First-principles data

At the PET-OMat corrected by r2SCAN+U, by classical dynamics level, infinite-layer FeO$_{2}$Sr in P4/mmm (element: O, temperature: 1200, vacancies: 2) shows a base-10 logarithm of the oxygen tracer diffusivity D* (or its upper bound) at 1200 K and 2% vacancies on the O sublattice, by MD using a DFT-corrected machine-learning potential of -6.54 cm²/s and a base-10 logarithm of the partial ionic conductivity of oxygen at 1200 K with 2% of O sites unoccupied (value or upper bound) of -1.14 log₁₀ of S/cm.
According to PET-MAD corrected by r2SCAN+U, by classical dynamics, La$_{6}$O$_{13}$Zn$_{4}$ in Cm (element: O, temperature: 1200, vacancies: 2) has a base-10 logarithm of the oxygen tracer diffusivity D* (or its upper bound) at 1200 K and 2% vacancies on the O sublattice, by MD using a DFT-corrected machine-learning potential of -5.43 cm²/s, a base-10 logarithm of the partial ionic conductivity of oxygen at 1200 K with 2% of O sites unoccupied (value or upper bound) of 0.24 log₁₀ of S/cm and an E$_{a}$ for O diffusion (2% O-site vacancies, DFT-corrected MLIP-MD) of 0.59 eV.